Calculated properties

Ba3ZnO4 in R-3c / hybrid DFT (HSE06) / calculated energy gap 3.48 eV